{"compound": "MoCp(CO) adsorbed on Mo(111)", "method": "rev-vdW-DF2", "shortest Mo-Mo bond length at the adsorbate/surface interface [Å]": 2.53, "closest C(ads)–Mo(surf) contact [Å]": 2.25, "closest O(ads)–Mo(surf) contact [Å]": 2.29, "d_max(C-C) within the adsorbate [Å]": 1.44, "length of the longest Mo-C bond within the adsorbed species [Å]": 2.46, "length of the C–O bond in the adsorbed state [Å]": 1.27}